Computed values

Calculations on SrAg2AsS4 (space group I222, orthorhombic) with r2SCAN yield an ωp of 0.36 eV, a root-mean-square Fermi velocity of 1.75 ×10⁵ m/s, a resistivity–mean free path product (ρλ) of 772 ×10⁻¹⁶ Ω m², a minimum unscreened plasma frequency of 0.25 eV, a largest principal value of ωp of 0.43 eV and a figure of merit ρλ along the optimal transport axis of 533 ×10⁻¹⁶ Ω m².
With r²SCAN with HSE06 band edges, we obtain for a vacancy on the Zr sublattice (VZr) in HfZrO4 (space group P2_1, monoclinic) a ZPL (e⁻ capture at q = -3) of 3.86 eV, a Franck-Condon shift dFC for capture of an electron by a center of charge -3 of 1.51 eV, an average vibrational quantum for electron capture by a centre of charge -3 of 56 meV, a lower bound to the Huang-Rhys S factor for electron capture at a centre in charge state -3 of 27.2, a classical electron capture barrier for charge state -3 of 0.91 eV and a peak emission energy Eem for electron capture at charge -3 (if radiative) of 2.35 eV.
Calculations on Ag2BeGeS4 (space group I-4, tetragonal) with r2SCAN yield a √⟨u²⟩ per Cartesian component for Ag at 298 K of 0.156 Å, a √⟨u²⟩ per Cartesian component for Be at 298 K of 0.108 Å, a √⟨u²⟩ per Cartesian component for Ge at 298 K of 0.091 Å and a √⟨u²⟩ per Cartesian component for S at 298 K of 0.105 Å.
Calculations on U2N2Te (space group I4/mmm, tetragonal) with r2SCAN yield a number of 5s electrons per tellurium atom in filled states of 1.6, a tellurium 5s band centre (filled states only, Fermi level at zero) of -11.50 eV, a number of 5p electrons per tellurium atom in filled states of 4.3 and a tellurium 5p band centre (filled states only, Fermi level at zero) of -3.04 eV.
Calculations on K6OCl3 (space group R-3c, rhombohedral) with r²SCAN+rVV10 yield an E_f of -1.71 eV/atom.
With r²SCAN + SOC, we obtain for scheelite GdNbO4 a magnetic anisotropy constant K of 0.019 MJ/m³ and an E_MCA of 0.0093 meV per magnetic atom.
With r2SCAN, we obtain for IrPd5 (space group Cmmm, orthorhombic) an average on-site plus induced spin moment μs per Ir of 0.76 Bohr magnetons.
With r2SCAN, we obtain for Sr2CaPt2 (space group P4/mbm, tetragonal) a platinum electric field gradient (Vzz) of -17.9 ×10²¹ V/m² and a ηQ(Pt) of 0.05.